NiSi2 (Fm-3m) by HSE03 => calculated band gap E_g 0.00 eV
WNi3 (Pm-3n, #223) by LAK => calculated band gap E_g 0.00 eV
FrKF2 (R-3m, #166), ε_biax = -3.6% in the (0001) plane by GGA-PBEsol => calculated band gap E_g 5.16 eV
SrYZn (P4/nmm, #129) by HSE06 hybrid DFT => calculated band gap E_g 0.00 eV